r2SCAN+rVV10 predicts that Sb2Sn3Te6 [R-3m] has a G of 24 GPa and a Young's modulus of 60 GPa.
r2SCAN+U predicts that CuNaO2 [Cmcm] has a G of 26 GPa and a Young's modulus of 68 GPa.